Computed values

BLYP run on PtPbBiO6 (space group P312) (remark: without LO-TO splitting) finished: highest phonon wavenumber at q = 0 (without LO–TO splitting) = 526 cm⁻¹
B3PW91 run on K2Ag2ThS4 (space group C2/m), -1.6% uniaxial strain along [100] finished: calculated energy gap = 2.88 eV
r2SCAN run on TlSbTeO6 (space group P312, No. 149), (0001) plane strained biaxially by -1% (remark: without LO-TO splitting) finished: highest phonon wavenumber at q = 0 (without LO–TO splitting) = 689 cm⁻¹
RPA@r²SCAN run on Rb2H2S (space group I4/mmm, No. 139) finished: enthalpy of formation = -0.77 eV atom⁻¹
PBEsol run on Be4Te3O (space group P-43m, No. 215) finished: enthalpy of formation = -0.59 eV atom⁻¹
PET-MAD-S 1.6 (machine-learned potential) run on Cu3YSi2 (space group Cmmm, No. 65) finished: shear modulus (VRH average) = 63.97 GPa, E_VRH = 164.0 GPa, Voigt-Reuss-Hill Poisson ratio ν_VRH = 0.282, polycrystalline longitudinal sound velocity = 5.750 km/s, polycrystalline transverse sound velocity = 3.168 km/s, ΘD (elastic) = 430.3 K
HSE06 run on Mg2Zn2SSe3 (space group P3m1) finished: enthalpy of formation = -1.14 eV atom⁻¹
r2SCAN run on AgCo2Ru (space group P3m1, No. 156) finished: a-axis length = 2.650 Å, cell parameter along the c axis = 8.702 Å, density = 10.25 g/cc, average nearest-neighbor distance ⟨dNN⟩ = 2.502 Å, d_min(Ru–first shell) = 2.542 Å, d_max from Ru to its first coordination shell = 2.923 Å